{"compound": "Co₃Pd₅ intermetallic", "space_group": "P4/mmm", "system": "(001) plane strained biaxially by +1.5%", "method": "PET-OMat-S (machine-learned potential)", "volume per atom [Å3/atom]": 14.0}
{"compound": "YPt5", "space_group": "Cm", "method": "r2SCAN meta-GGA", "formation energy per atom [eV atom⁻¹]": -0.68}
{"compound": "Hg₅Cu₃ intermetallic", "space_group": "P4/mmm", "method": "HSEsol", "remark": "doubtful: it relaxed to a cell whose proportions differ from the given one's by over 8%", "theoretical E_g [eV]": 0.00}
{"compound": "BaGeO₆Os", "space_group": "P312", "system": "shear strain of +1.2% between the [11̄00] and [112̄0] directions", "method": "DFT (PBEsol)", "strain energy per atom [meV atom⁻¹]": 0.314, "shear component of the stress tensor [GPa]": 0.591}